Q: What does rVV10 give for SnBi4S7 (P-3m1) (-2.4% uniaxial strain along [11-20])?
A: The energy relative to the unstrained cell is 3.343 meV/atom and the uniaxial stress, positive in tension is -1.694 GPa.

Task: estimate the DFT-PBEsol result for MgLuAlO4 (Imma) (-1% uniaxial strain along [010]).
Answer: energy relative to the unstrained cell 0.715 meV/atom and uniaxial stress, positive in tension -1.998 GPa